{"compound": "Hf3ZrO8", "space_group": "Pm", "method": "r2SCAN", "unit cell dimension a [Å]": 5.550, "lattice parameter b [Å]": 3.325, "lattice constant c [Å]": 6.476}
{"compound": "A15 Nb3Au", "system": "vanadium atom occupying a Nb lattice site, dopant: V, 16.7%", "method": "r2SCAN", "unit cell dimension a [Å]": 5.173, "average nearest-neighbor distance at the 14-coordinate dopant site [Å]": 3.001, "lattice volume change on a per-atom basis [%]": -2.504}
{"compound": "intermetallic HfZr5In6", "space_group": "Immm", "system": "Ta atom occupying a Zr lattice site (Ta_Zr) (site 3 of 3), sublattice concentration 1/15", "method": "r2SCAN", "unit cell dimension a [Å]": 4.416, "lattice parameter b [Å]": 8.887, "lattice constant c [Å]": 13.26, "average nearest-neighbor distance at the 12-coordinate dopant site [Å]": 3.091, "lattice volume change on a per-atom basis [%]": -0.740}
{"compound": "ordered HfS1.4Se0.6", "system": "Br atom occupying a S lattice site (Br_S) (site 6 of 7) in a sheet, sublattice concentration 1/14", "method": "r2SCAN", "unit cell dimension a [Å]": 3.685, "lattice parameter b [Å]": 16.04, "vertical distance between the top and bottom atoms [Å]": 3.362, "average nearest-neighbor distance at the 3-coordinate dopant site [Å]": 2.826, "relative variation of the area per atom [%]": -0.256}
{"compound": "NiCo2Te4 (nickel cobalt telluride)", "space_group": "I41/amd", "method": "r2SCAN", "unit cell dimension a [Å]": 7.459, "lattice constant c [Å]": 10.55}
{"compound": "4Hb-TaS2", "space_group": "P63/mmc", "system": "Gd atom occupying a Ta lattice site (Gd_Ta) (site 1 of 2), sublattice concentration 1/12", "method": "rVV10", "unit cell dimension a [Å]": 3.439, "lattice constant c [Å]": 23.77, "average nearest-neighbor distance at the 6-coordinate dopant site [Å]": 2.660, "lattice volume change on a per-atom basis [%]": 2.687}
{"compound": "SiSe2", "space_group": "P21/c", "system": "I substituting for Se (site 2 of 4), 1 in 16", "method": "r2SCAN+D3(BJ)", "unit cell dimension a [Å]": 6.528, "lattice parameter b [Å]": 16.68, "lattice constant c [Å]": 6.221, "average nearest-neighbor distance at the 2-coordinate dopant site [Å]": 2.708, "lattice volume change on a per-atom basis [%]": 2.992}
{"compound": "Co2AlSi2 (cobalt aluminum silicide)", "space_group": "P-3m1", "system": "Ga atom occupying a Co lattice site (Ga_Co), sublattice concentration 1/12", "method": "r2SCAN", "unit cell dimension a [Å]": 3.947, "lattice constant c [Å]": 4.581, "average nearest-neighbor distance at the 11-coordinate dopant site [Å]": 2.581, "lattice volume change on a per-atom basis [%]": 2.737}
{"compound": "Mg3BN3", "space_group": "P4/mmm", "system": "Cd atom occupying a B lattice site (Cd_B), sublattice concentration 1/4", "method": "r2SCAN", "unit cell dimension a [Å]": 3.066, "lattice constant c [Å]": 8.318, "average nearest-neighbor distance at the 2-coordinate dopant site [Å]": 1.960, "lattice volume change on a per-atom basis [%]": 4.739}
{"compound": "tetragonal perovskite SrHfO3", "system": "Mn atom occupying a Hf lattice site (Mn_Hf), sublattice concentration 1/6", "method": "r2SCAN", "unit cell dimension a [Å]": 5.679, "lattice constant c [Å]": 8.176, "average nearest-neighbor distance at the 6-coordinate dopant site [Å]": 1.927, "lattice volume change on a per-atom basis [%]": -3.589}
{"compound": "NiAlGe (nickel aluminum germanide)", "space_group": "F-43m", "system": "Co atom occupying a Ni lattice site (Co_Ni), sublattice concentration 1/8", "method": "r2SCAN", "unit cell dimension a [Å]": 5.588, "average nearest-neighbor distance at the 8-coordinate dopant site [Å]": 2.400, "lattice volume change on a per-atom basis [%]": -0.163}
{"compound": "Ga5AlP2As4", "space_group": "P3m1", "system": "C atom occupying a P lattice site (C_P) (site 2 of 2), sublattice concentration 1/8", "method": "r2SCAN", "unit cell dimension a [Å]": 3.914, "lattice constant c [Å]": 19.45, "average nearest-neighbor distance at the 4-coordinate dopant site [Å]": 2.068, "lattice volume change on a per-atom basis [%]": -1.911}
{"compound": "BaAsF", "space_group": "Cmcm", "method": "r2SCAN", "unit cell dimension a [Å]": 4.513, "lattice parameter b [Å]": 14.74, "lattice constant c [Å]": 4.331, "ρ_calc [g/cm^3]": 5.329, "mean distance to the closest neighbouring atom [Å]": 2.598, "minimum atomic pair distance r_min [Å]": 2.490}
{"compound": "Zn7S4Se3", "space_group": "R3m", "system": "Te substituting for Se (site 1 of 3), 1 in 9", "method": "r2SCAN", "unit cell dimension a [Å]": 3.907, "lattice constant c [Å]": 67.23, "average nearest-neighbor distance at the 4-coordinate dopant site [Å]": 2.569, "lattice volume change on a per-atom basis [%]": 1.220}
{"compound": "beta2-Na2UF6", "method": "PBEsol", "unit cell dimension a [Å]": 5.992, "lattice constant c [Å]": 3.675, "observed": "a = 5.95, c = 3.73 Å (β2)"}
{"compound": "Y3WO7 (yttrium tungsten oxide)", "space_group": "C2221", "system": "S atom occupying an O lattice site (S_O) (site 2 of 5), sublattice concentration 1/28", "method": "r2SCAN", "unit cell dimension a [Å]": 7.362, "lattice parameter b [Å]": 10.57, "lattice constant c [Å]": 7.481, "average nearest-neighbor distance at the 2-coordinate dopant site [Å]": 2.363, "lattice volume change on a per-atom basis [%]": -0.141}